When CuZnSc<sub>8</sub>Se<sub>2</sub>S<sub>4</sub> (C2/m) is calculated with r2SCAN meta-GGA, the density is 4.261 g/cm³, the mean distance to the nearest neighbour is 2.631 Å, the lattice constant a is 13.07 Å, the lattice constant b is 7.365 Å, the lattice constant c is 7.698 Å and the β of the conventional cell is 125.5 °.

When Cu<sub>4</sub>SiGeSe<sub>6</sub> (Cm) is calculated with HSE06 hybrid DFT, the density is 5.351 g/cm³, the mean distance to the nearest neighbour is 2.342 Å, the lattice constant a is 6.803 Å, the lattice constant b is 11.71 Å, the lattice constant c is 6.454 Å and the β of the conventional cell is 90.25 °.

We ran r2SCAN meta-GGA on Al<sub>10</sub>Co<sub>2</sub>NbTi (I4/mmm) and found that its density is 4.154 g/cm³, its mean distance to the nearest neighbour is 2.514 Å, its lattice constant a is 5.702 Å, its lattice constant c is 13.00 Å, its mean distance from Nb to its 12 nearest neighbours is 2.824 Å and its mean distance from Ti to its 12 nearest neighbours is 2.818 Å.

We ran r2SCAN meta-GGA on ZrHf<sub>3</sub>Li<sub>2</sub>N<sub>6</sub> (Cm) and found that its density is 8.684 g/cm³, its mean distance to the nearest neighbour is 2.174 Å, its lattice constant a is 16.42 Å, its lattice constant b is 3.218 Å, its lattice constant c is 5.575 Å and its β of the conventional cell is 109.8 °.

We ran r2SCAN+D3(BJ) on HfSnS2SeTe (P1) and found that its density is 5.987 g/cm³, its mean distance to the nearest neighbour is 2.605 Å, its lattice constant a is 7.360 Å, its lattice constant b is 7.388 Å, its lattice constant c is 7.509 Å and its mean distance from Hf to its 6 nearest neighbours is 2.668 Å.

We ran DFT (PBEsol) on RuCoTa (Imma) and found that its density is 13.81 g/cm³, its mean distance to the nearest neighbour is 2.548 Å, its lattice constant a is 4.782 Å, its lattice constant b is 4.983 Å, its lattice constant c is 6.883 Å and its mean distance from Co to its 6 nearest neighbours is 2.422 Å.

We ran r2SCAN meta-GGA on Pt<sub>6</sub>MoCr (P-6m2) (remark: doubtful: two programs disagree under PBEsol) and found that its density is 18.14 g/cm³, its mean distance to the nearest neighbour is 2.738 Å and its mean distance from Cr to its 12 nearest neighbours is 2.774 Å.

When La<sub>8</sub>P<sub>4</sub>SeS<sub>2</sub> (C2/m) is calculated with r2SCAN meta-GGA, the density is 5.291 g/cm³, the mean distance to the nearest neighbour is 2.965 Å, the lattice constant a is 11.98 Å, the lattice constant b is 12.01 Å, the lattice constant c is 8.477 Å and the β of the conventional cell is 134.8 °.

We ran r2SCAN meta-GGA on YLuH2O2S2 (Pm) and found that its density is 4.990 g/cm³, its mean distance to the nearest neighbour is 1.738 Å, its lattice constant a is 5.407 Å, its lattice constant b is 3.878 Å, its lattice constant c is 6.270 Å and its β of the conventional cell is 113.6 °.

We ran r2SCAN meta-GGA on Hf<sub>3</sub>NaO<sub>6</sub> (Cm) and found that its density is 8.763 g/cm³, its mean distance to the nearest neighbour is 2.082 Å, its lattice constant a is 14.16 Å, its lattice constant b is 3.170 Å, its lattice constant c is 5.530 Å and its β of the conventional cell is 91.92 °.

We ran r2SCAN+rVV10 on SnGeB<sub>4</sub>O<sub>6</sub>F<sub>4</sub> (Cm) and found that its density is 4.264 g/cm³, its mean distance to the nearest neighbour is 1.532 Å, its lattice constant a is 10.23 Å, its lattice constant b is 7.715 Å, its lattice constant c is 4.456 Å and its β of the conventional cell is 115.8 °.

We ran r2SCAN meta-GGA on LiNaCs<sub>2</sub>Ge<sub>2</sub>F<sub>12</sub> (C2) and found that its density is 3.495 g/cm³, its mean distance to the nearest neighbour is 1.974 Å, its lattice constant a is 13.76 Å, its lattice constant b is 9.384 Å, its lattice constant c is 5.322 Å and its β of the conventional cell is 112.3 °.

We ran r2SCAN meta-GGA on WTa<sub>2</sub>HfC<sub>4</sub> (Cm) and found that its density is 14.33 g/cm³, its mean distance to the nearest neighbour is 2.209 Å, its lattice constant a is 10.48 Å, its lattice constant b is 3.161 Å, its lattice constant c is 5.490 Å and its β of the conventional cell is 100.1 °.

We ran r2SCAN meta-GGA on Au<sub>3</sub>Ag<sub>9</sub>Pd<sub>2</sub>Mg<sub>2</sub> (Amm2) and found that its density is 11.14 g/cm³, its mean distance from Au to its 12 nearest neighbours is 2.904 Å and its mean distance from Ag to its 12 nearest neighbours is 2.888 Å.

When Co2PtNi9 (P-3m1) is calculated with r2SCAN meta-GGA, the density is 10.50 g/cm³, the mean distance to the nearest neighbour is 2.467 Å, the lattice constant a is 5.008 Å, the lattice constant c is 6.124 Å, the mean distance from Pt to its 12 nearest neighbours is 2.525 Å and the mean distance from Co to its 12 nearest neighbours is 2.492 Å.

When CuFe<sub>4</sub>Ni<sub>3</sub> (Cmmm) is calculated with DFT (PBEsol), the density is 8.821 g/cm³, the mean distance to the nearest neighbour is 2.465 Å, the lattice constant a is 6.965 Å, the lattice constant b is 7.172 Å, the lattice constant c is 3.490 Å and the mean distance from Cu to its 12 nearest neighbours is 2.494 Å.

When Hf2WAlGa2 (C2/m) is calculated with r2SCAN meta-GGA, the density is 11.44 g/cm³, the mean distance to the nearest neighbour is 2.761 Å, the lattice constant a is 9.038 Å, the lattice constant b is 5.234 Å, the lattice constant c is 5.285 Å and the β of the conventional cell is 124.8 °.

We ran r2SCAN meta-GGA on Zn<sub>3</sub>AuSr<sub>2</sub> (Imm2) and found that its density is 6.271 g/cm³, its mean distance to the nearest neighbour is 2.835 Å and its mean distance from Sr to its 16 nearest neighbours is 3.626 Å.

We ran r2SCAN meta-GGA on Au2Ag4InSn3 (Amm2) and found that its density is 10.16 g/cm³, its mean distance to the nearest neighbour is 2.888 Å, its lattice constant a is 4.690 Å, its lattice constant b is 4.679 Å, its lattice constant c is 19.31 Å and its mean distance from In to its 10 nearest neighbours is 3.243 Å.

We ran r2SCAN meta-GGA on Pd<sub>7</sub>Nb (Fmmm) and found that its density is 11.50 g/cm³, its mean distance to the nearest neighbour is 2.744 Å and its mean distance from Nb to its 12 nearest neighbours is 2.750 Å.

We ran r2SCAN meta-GGA on GaAlCu<sub>2</sub>O<sub>4</sub> (Imm2) and found that its density is 5.720 g/cm³, its mean distance to the nearest neighbour is 1.880 Å, its lattice constant a is 2.906 Å, its lattice constant b is 22.77 Å, its lattice constant c is 5.049 Å and its mean distance from Al to its 6 nearest neighbours is 1.918 Å.

We ran DFT (PBEsol) on Bi<sub>2</sub>EuCa<sub>3</sub>Sb<sub>4</sub> (Cm) and found that its density is 6.608 g/cm³, its mean distance to the nearest neighbour is 3.181 Å, its lattice constant a is 9.850 Å, its lattice constant b is 7.678 Å, its lattice constant c is 8.724 Å and its β of the conventional cell is 116.3 °.

We ran DFT (PBEsol) on MoLi<sub>3</sub>O<sub>3</sub>F<sub>3</sub> (R3) and found that its density is 3.617 g/cm³, its mean distance to the nearest neighbour is 1.889 Å, its lattice constant a is 5.046 Å, its lattice constant c is 13.85 Å and its mean distance from Li to its 6 nearest neighbours is 2.081 Å.

When Hf2TiSnTe8 (P2/m) is calculated with r2SCAN+D3(BJ), the density is 6.975 g/cm³, the mean distance to the nearest neighbour is 2.843 Å, the lattice constant a is 9.648 Å, the lattice constant b is 3.924 Å, the lattice constant c is 9.717 Å and the β of the conventional cell is 92.00 °.